{"formula": "rhombohedral Mg2Al3CrS8", "sg": "R-3m, #166", "xc": "DFT-r2SCAN", "bulk modulus [GPa]": 88}